Calculated properties

## tetragonal Sc3RuAl2 (P4/mmm), neutral scandium on the aluminum site, supercell of 24 atoms
r2SCAN+SOC results
density of states within about 0.4 eV of the Fermi level: 0.521 states/eV per atom

## monoclinic HfTaSe2Te2 (P2/m), lutetium substitutional on hafnium, 1/4 substitution
r2SCAN+D3(BJ) results
density of states within about 0.4 eV of the Fermi level: 0.376 states/eV per atom

## tetragonal La2Rh4CuSn3 (P-4m2)
BEEF-vdW results
density of states within about 0.4 eV of the Fermi level: 0.624 states/eV per atom

## orthorhombic Mg3Zr2Ga3 (Pmmm), neutral vacant zirconium site, supercell of 32 atoms
rSCAN results
density of states within about 0.4 eV of the Fermi level: 0.339 states/eV per atom

## hexagonal Hf4C3Sb (P6_3/mmc), neutral vacant carbon site (site 1 of 2), supercell of 48 atoms
HSE06 hybrid DFT results
density of states within about 0.4 eV of the Fermi level: 0.302 states/eV per atom

## monoclinic Zr2Ta3Ge4 (P2_1/c)
HSE12s results
density of states within about 0.4 eV of the Fermi level: 0.304 states/eV per atom

## BaRh3Ge2 (P6/mmm), As substituting for Ge, 1 in 12
r2SCAN+SOC results
density of states within about 0.4 eV of the Fermi level: 0.332 states/eV per atom

## MnNi3Te4 (P-43m)
GGA-PBEsol results
remark: not the ground state; doubtful: the run may have ended in a false, metastable or unconverged electronic or spin state
density of states within about 0.4 eV of the Fermi level: 0.849 states/eV per atom
spin polarisation near the Fermi level: 5.31 %
largest spin moment on one atom: 2.775 μB

## tetragonal Y5AgCu2 (I4/mcm), neutral vacant copper site, supercell of 32 atoms
r2SCAN+SOC results
density of states within about 0.4 eV of the Fermi level: 1.133 states/eV per atom

## austenite (iron), substitutional cadmium, 1/27 substitution
BEEF-vdW results
density of states within about 0.4 eV of the Fermi level: 1.145 states/eV per atom
spin polarisation near the Fermi level: -67.17 %
net spin moment of the cell: 67.51 μB
largest spin moment on one atom: 2.639 μB

## cubic GdNi7O12 (Im-3)
HSE06 hybrid DFT results
density of states within about 0.4 eV of the Fermi level: 0.111 states/eV per atom
spin polarisation near the Fermi level: 100 %
largest spin moment on one atom: 6.986 μB

## rhombohedral Ni2Cu2Al3 (R3m)
OFR2 results
density of states within about 0.4 eV of the Fermi level: 0.555 states/eV per atom

## rhombohedral ordered Ga0.4Al0.6 (R-3m), zinc substitutional on aluminum (next to 6 Al and 6 Ga), 1/21 substitution
r2SCAN meta-GGA results
remark: doubtful
density of states within about 0.4 eV of the Fermi level: 0.330 states/eV per atom

## triclinic Mg13Ag2 (P-1), lead substitutional on silver, 1/6 substitution
HSE06 hybrid DFT results
remark: doubtful
density of states within about 0.4 eV of the Fermi level: 0.311 states/eV per atom

## tetragonal Sr4Zn (I4/mmm), neutral vacant strontium site (13-fold site), supercell of 25 atoms
HSE12s results
density of states within about 0.4 eV of the Fermi level: 1.034 states/eV per atom

## Cu7Ge (Fm-3m), Sn substituting for Ge, 1 in 4
r2SCAN+SOC results
remark: doubtful
density of states within about 0.4 eV of the Fermi level: 0.291 states/eV per atom